Computed values

O vacancy plus N close to the interface between orthorhombic-phase Hf0.5Zr0.5O2(100) and amorphous SiO2, within orthorhombic-phase Hf0.5Zr0.5O2 at a distance of 0.3 Å from interface 1 by r2SCAN meta-GGA (remark: one site in one model; the passivant doesn't stay bonded at the defect; includes a wider rearrangement of the stack; its depth differs with its charge; the same calculation in HSE06 missed its lab check) → position of the +5/+3 level above the valence-band top of orthorhombic Hf0.5Zr0.5O2 0.98 eV
H interstitial near the o-Hf0.5Zr0.5O2(100)/a-Al2O3 interface, 1.4 Å into the orthorhombic Hf0.5Zr0.5O2 from interface 1, bonded to 1 O + 1 Zr at charge +1, bonded to 2 Hf + 1 Zr at charge -2 by HISS (remark: one site in one model; one charge is only metastable; the same calculation in HSE06 missed its lab check) → position of the -1/-2 level above the valence-band top of orthorhombic Hf0.5Zr0.5O2 6.70 eV